First-principles data

hexagonal V4SnC2Se (#187) | GGA-PBEsol | resistivity at 300 K: 32.4 μΩ cm
Zn6In2N (Fm-3m) | GGA-PBEsol | resistivity at 300 K: 20.5 μΩ cm